Calculated properties

Task: estimate the DFT-r2SCAN result for an O atom (bonded to 2 In and 1 Zn at 2.00 to 2.05 Å) in amorphous In-Ga-Zn oxide (In:Ga:Zn = 5:1:3) (defect-free, quenched sample 2) (remark: such values missed their lab check; a learned potential made the glass; the sign means little, as η is near 1).
Answer: ¹⁷O QCC (C_Q) -3.72 MHz and asymmetry parameter of the nuclear quadrupole interaction 0.91

Task: estimate the DFT-r2SCAN result for a Li atom occupying a C lattice site (Li$_{\mathrm{C}}$) in 3C-silicon carbide.
Answer: distance between Li and its nearest neighbor C in the +2 charge state 1.95 Å and off-center displacement of Li (charge state +2) 1.69 Å

Task: estimate the DFT-r2SCAN result for the Σ3 (33-1)/(1 1 13)[1-10] asymmetric tilt grain boundary in fcc Rh (remark: this method missed its lab check).
Answer: grain-boundary energy γ$_{GB}$ 1.105 J m-2 and excess volume per unit interface area 0.20 Å

Task: estimate the DFT-HSE06 result for interstitial N next to interstitial N in wurtzite GaN (P63mc) (charge +1, spin 1/2, about C1 symmetry, nucleus: N with 2 N at 1.34 to 1.40 Å and 1 Ga at 1.87 Å, part of the defect and with the most spin, mean of 2 alike).
Answer: ¹⁴N isotropic hyperfine coupling constant 24.6 MHz, dipolar hyperfine coupling T of ¹⁴N (A∥ = A$_{iso}$ + 2T) 23.1 MHz, quadrupolar coupling constant C$_{Q}$ for nitrogen-14 4.28 MHz, nuclear quadrupole coupling asymmetry η 0.59, site spin magnetisation (Voronoi-cell integration) 0.378 electrons and site-projected net spin of s character (PAW sphere) 0.013 electrons

Task: estimate the r2SCAN+rVV10 result for GaN:Y (8.33 cat%), layered hexagonal structure with the layers fixed flat (clamped to the wurtzite phase's (0001) plane at -3% biaxial strain, one quasi-random Ga44Y4N48 cell).
Answer: average effective coordination number of Ga 3.2, mean bond length around Ga 1.851 Å, average effective coordination number of Y 4.2, mean bond length around Y 2.219 Å, average effective coordination number of N 3.0 and mean bond length around N 1.854 Å

Task: estimate the DFT-HSE06 result for an N atom (bonded to 1 H at 1.00 Å, 1 Al at 1.91 Å and 2 Ga at 1.97 Å; bonded to the added H; 3.9 Å into the Al0.25Ga0.75N from the interface at the N face (000-1) of GaN) at interstitial H (charge +1; 4.9 Å into the Al0.25Ga0.75N from the interface at the N face (000-1) of GaN) in a stack of epitaxial Al$_{0.25}$Ga$_{0.75}$N on GaN(0001) with no misfit strain relaxation (remark: one small model of the interface; the alloy is an ordered stand-in).
Answer: ground-state N partial charge from intrinsic atomic orbitals -0.84 e

Task: estimate the ωB97M-V//ωB97X-D3(BJ) result for the gas-phase dissociation TeH(NHMe) → Te(NHMe) + H (remark: not checked against measurements).
Answer: BDE at 0 K 2.54 eV

Q: What does B2GP-PLYP-D3(BJ)//ωB97X-D3(BJ) give for the gas-phase dissociation ZnF(OH) → ZnF + OH (remark: not checked against measurements)?
A: The BDE at 0 K is 4.10 eV.

Q: What does optB88-vdW//rev-vdW-DF2 give for Magnéli phase V$_{5}$O$_{9}$ (remark: not checked against measurements; open d shells are described poorly without a U)?
A: The harmonic ΔG of formation from V(s) + O$_{2}$(g) at 200 °C and 1 bar O$_{2}$ is -2.310 eV/atom, the harmonic ΔG of formation from V(s) + O$_{2}$(g) at 300 °C and 1 bar O$_{2}$ is -2.249 eV/atom and the harmonic ΔG of formation from V(s) + O$_{2}$(g) at 400 °C and 1 bar O$_{2}$ is -2.189 eV/atom.

Task: estimate the transition-state theory on HSE06-D3(BJ)//r2SCAN+rVV10 result for bis(ethylcyclopentadienyl)ruthenium adsorbed on a full inhibitor layer of pivalic acid (bound by tBuCOOH + NH2* → C5H9O2* + NH3; 3.4 per nm²), less one molecule per cell, on amorphous Si$_{3}$N$_{4}$ with 4.3×10¹⁴ cm⁻² NH$_{2}$ and 4.3×10¹⁴ cm⁻² NH (1.16 nm² cell, gas at 10 Pa) (remark: not checked against measurements; one patch of a glass that a learned potential made; the slab has a lower form; with estimated vibrations).
Answer: log₁₀ of the equilibrium fractional surface coverage of the undissociated molecule at 250 °C, reactions excluded -7.0

Q: What does DFT-r2SCAN give for an O atom (bonded to 2 In and 1 Zn; 2.76 Å from the defect) at an O vacancy (charge 0; the missing O was bonded to 1 In, 1 Ga and 2 Zn; nearest metals Zn at 1.5 Å, Ga at 2.0 Å, Zn at 2.3 Å, In at 2.9 Å and Ga at 3.3 Å) in amorphous InGaZnO$_{4}$ (a-InGaZnO$_{4}$) (remark: not checked against measurements; a learned potential made the glass; with the core hole its sign may differ)?
A: The initial-state contribution to the O 1s binding energy shift from the average over O atoms in the defect-free film is -0.83 eV and the initial-state chemical shift of the O 1s XPS binding energy from the same atom's defect-free value is 0.23 eV.

Q: What does optB88-vdW//rev-vdW-DF2 give for an adlayer of atomic Ti on N/Ti-terminated TiN(100) (1.07 nm² cell) (remark: not checked against measurements; the program warned about an electronic state)?
A: The E$_{f}$ per adsorbate at 14.9 nm⁻² (average, referenced to bulk Ti) is 0.18 eV.

Q: What does r2SCAN+rVV10 with PBEsol's Born charges and ε∞ give for Sr$_{2}$TiO$_{4}$ in the Ruddlesden-Popper structure with lanthanum on strontium sites and aluminum on titanium sites (2 La and 2 Al in 4 formula units) (lowest arrangement found, stress-free, space group Pmma, the ideal Ruddlesden-Popper cell's axes a ≤ b, single domain at 0 K and fixed strain) (remark: this method missed its lab check)?
A: The average static permittivity ⟨ε$_{s}$⟩ is 24.0, the static relative permittivity along the a axis is 26.1, the static κ along the b axis is 26.1 and the c-axis static κ is 19.9.

Task: estimate the r2SCAN-D4//ωB97X-D3(BJ) result for gaseous VCl3(SH) (name: trichloro(sulfanyl)vanadium) (remark: not checked against measurements).
Answer: vertical IP 8.70 eV, adiabatic IE 8.63 eV, vertical electron affinity EA_v 2.76 eV, EA (adiabatic) 3.24 eV and E(neutral) − E(anion) at the anion's equilibrium geometry 3.52 eV

Q: What does r2SCAN on HSE06 geometries give for a Na atom occupying an In lattice site (Na$_{\mathrm{In}}$) in bixbyite indium oxide (charge -1, spin 1/2, on the In site with 6 O at a mean 2.18 Å, about C1 symmetry, nucleus: O with 4 In at 2.13 to 2.25 Å, 2.69 Å from the atom with the most spin) (remark: this charge is never the stable one)?
A: The C$_{Q}$(¹⁷O) is -2.12 MHz and the site spin magnetisation (Voronoi-cell integration) is 0.075 electrons.

Q: What does r2SCAN+rVV10 give for the band of the skeletal bend at CH bonded to two C (mixed with the skeletal bend at CH bonded to two C and Cu; skeletal bend at C bonded to two C and N; the 5th highest in wavenumber of 5 such; one mode per cell) at the reacting site after the step aniline → NHPh* + H* (aniline dissociates at a bond to H) on clean Cu(111) surface (0.9 nm² cell) (remark: such values missed their lab check in r2SCAN+rVV10; the product may have lower forms)?
A: The harmonic vibrational frequency is 405 cm-1 and the harmonic vibrational frequency upon H-to-D isotopic substitution is 361 cm-1.

Q: What does scalar-relativistic ωB97M-V give for a pair of neutral C and Sb atoms in vacuum (lowest electronic state found, relative to the separate atoms) (remark: not checked against measurements)?
A: The energy relative to the separated atoms at R = 1.1 Å is 34.52 eV, the energy relative to the separated atoms at R = 1.2 Å is 20.44 eV, the energy relative to the separated atoms at R = 1.3 Å is 10.98 eV, the energy relative to the separated atoms at R = 1.4 Å is 4.805 eV, the energy relative to the separated atoms at R = 1.5 Å is 0.936 eV and the energy relative to the separated atoms at R = 1.6 Å is -1.339 eV.

Q: What does DFT-r2SCAN give for Al migration by the interstitial mechanism in zinc-blende InP (F-43m) (path: the lowest for long-range travel, charge +3) (remark: this method missed its lab check)?
A: The diffusion barrier at -1.5% volume change under isotropic (hydrostatic) strain is 1.598 eV, the diffusion barrier at +1.5% volume change under isotropic (hydrostatic) strain is 1.679 eV, the migration energy at -1% strain under uniaxial stress along [110], most favorable orientation is 1.602 eV and the migration energy at +1% strain under uniaxial stress along [110], most favorable orientation is 1.621 eV.

Q: What does rev-vdW-DF2 give for SiF$_{4}$* → SiF$_{3}$* + F* on Mo(110) precovered with 14.3 Si/nm² (1.12 nm² cell) (remark: this method missed its lab check on clean surfaces' barriers)?
A: The forward barrier E$_{a}$,fwd, referenced to the adsorbed reactant is 0.89 eV, the transition-state energy relative to the separately adsorbed products is 1.07 eV and the E$_{TS}$ − E(gas-phase reactant) is 0.67 eV.

Q: What does PBE0-D3(BJ) give for the gas-phase reaction As(OiPr)3 → As(OiPr)2 + OiPr (remark: not checked against measurements)?
A: The bond dissociation enthalpy, ΔH_298 is 314.7 kJ/mol and the reaction entropy change at 298 K, 1 bar is 197 J/(mol K).

Task: estimate the ωB97M-V/SMD//B3LYP-D4 result for B–O bond cleavage in B(OH)$_{2}$-OSi(OH)$_{3}$ (a borosilicate glass cluster model) by NH$_{3}$ in aqueous solution (3 further explicit waters, etchant at 1 mol/L, associative path) (remark: this method missed its lab check).
Answer: electronic energy of the post-reaction complex with respect to the separated reactants -64.8 kJ/mol

Q: What does PBE0-D3(BJ)/SMD//B3LYP-D4 with no outer waters give for the aqueous conversion of [SbCl4(H2O)]⁻ (distorted square pyramidal, singlet) to [SbCl4]⁻ (seesaw, singlet) (balanced by liquid water) (remark: not checked against measurements)?
A: The standard Gibbs energy difference (products − reactants) at 25 °C is -10.6 kJ/mol.

Task: estimate the transition-state theory on ωB97M-V//r2SCAN+rVV10 result for bis(ethylcyclopentadienyl)ruthenium adsorbed on a full inhibitor layer of bis(dimethylamino)dimethylsilane (bound by SiMe2(NMe2)2 + 2 H* → SiC4H13N* + C2H7N; 2.0 per nm²) on amorphous WO3 with 4.1 OH per nm² (a model of tungsten's native oxide) (1.46 nm² cell, gas at 10 Pa) (remark: not checked against measurements; one patch of a glass that a learned potential made; with estimated vibrations).
Answer: log₁₀ of the equilibrium fractional surface coverage of the undissociated molecule at 250 °C, reactions excluded -5.9

Q: What does r2SCAN + T-matrix and Boltzmann transport give for a N atom occupying an As lattice site (N$_{\mathrm{As}}$) in cubic boron arsenide (neutral, 1e20 defects/cm³, 300 K, relaxation-time approximation) (remark: this method missed its lab check)?
A: The phonon frequency at 50% cumulative lattice thermal conductivity is 3.6 THz and the MFP below which phonons contribute 50% of the lattice thermal conductivity is 370 nm.

Task: estimate the rev-vdW-DF2 result for CH3CHCH2 adsorbed on Si-terminated Mo3Si(110) (remark: this method missed its lab check).
Answer: adsorption energy E$_{ads}$ (negative = bound) -0.76 eV and ΔE$_{f}$ [CH$_{4}$(g)/H$_{2}$(g) reference] 2.08 eV

Task: estimate the r2SCAN ΔSCF result for an O atom (of a hydroxyl; neighbours Zn at 2.04 Å (which has 4 O), In at 2.17 Å (6 O), In at 2.24 Å (5 O); H at 0.979 Å; 0.98 Å from the defect) at interstitial H (charge +1; as a hydroxyl; nearest metals Zn at 2.5 Å, In at 2.5 Å, In at 2.7 Å, In at 2.7 Å and In at 2.8 Å) in amorphous In-Zn-O with In:Zn = 1:2 (remark: a learned potential made the glass; without the cell's charged background, about 0.2 eV higher per unit of positive charge).
Answer: ΔE$_{B}$(O 1s) with respect to the pristine-film O average 1.81 eV

Q: What does a collision-limit estimate on ωB97M(2)//PBE0-D3(BJ) give for the gas-phase reaction HfH(OMe)3 → HfH(OMe)2 + OMe (remark: not checked against measurements)?
A: The log10 of an upper bound on the high-pressure rate constant in s⁻¹ at 200 °C is -38.3, the log10 of an upper bound on the high-pressure rate constant in s⁻¹ at 300 °C is -28.2 and the log10 of an upper bound on the high-pressure rate constant in s⁻¹ at 400 °C is -21.1.

Task: estimate the PBEsol on rescaled r2SCAN geometries result for a free-standing (110) slab, 0.61 nm thick, of NiAl (nickel monoaluminide) (Pm$\bar{3}$m) (3 atomic layers, with 8.6 Cl atoms/nm² adsorbed in an ordered layer on the top face, 300 K, current along [001]) (remark: not checked against measurements; the adsorbed atoms are so close that they probably repel and overlap).
Answer: Sharvin conductance per width G$_{Sh}$/W at a Fermi-level offset of -0.2 eV 6.61 G₀/nm, Sharvin conductance per width G$_{Sh}$/W at a Fermi-level offset of -0.1 eV 6.09 G₀/nm, Sharvin conductance per width G$_{Sh}$/W at a Fermi-level offset of +0.1 eV 6.61 G₀/nm and Sharvin conductance per width G$_{Sh}$/W at a Fermi-level offset of +0.2 eV 6.77 G₀/nm

Task: estimate the DFT-PBEsol result for layered hexagonal (held flat) AlN with In on 8.33% of the cation sites (clamped to the wurtzite phase's (0001) plane at +2% biaxial strain, one quasi-random Al44In4N48 cell) (remark: not checked against measurements).
Answer: relative energy (wurtzite film = 0) 294.2 meV per formula unit

Task: estimate the rev-vdW-DF2 result for the reaction AlH2(Cp)* → AlH(Cp)* + H* on Al/Rh-terminated RhAl(110).
Answer: Al-H bond length in the transition state (breaking bond) 2.72 Å, magnitude of the imaginary vibrational wavenumber at the saddle point, slab kept rigid 274 cm-1, q$_{Bader}$(ads) at the TS -0.07 e and zero-point energy correction to the forward activation energy -0.04 eV

Q: What does DFT-HSE06 give for LuSi (lutetium monosilicide) (Cmcm) (r2SCAN structure, axes c < a < b)?
A: The (ρ₀λ)_a, constant mean free path is 46.2 ×10⁻¹⁶ Ω m², the b-axis ρ₀λ figure of merit in the constant-mean-free-path approximation is 31.7 ×10⁻¹⁶ Ω m², the c-axis ρ₀λ figure of merit in the constant-mean-free-path approximation is 7.47 ×10⁻¹⁶ Ω m² and the ρλ (constant λ, from direction-averaged σ) is 16.0 ×10⁻¹⁶ Ω m².

Task: estimate the PBE0-D3(BJ)//ωB97X-D3(BJ) result for the NBr$_{2}$ + H⁻ channel of DEA to gaseous NHBr$_{2}$ (remark: not checked against measurements).
Answer: thermochemical onset at 0 K 2.73 eV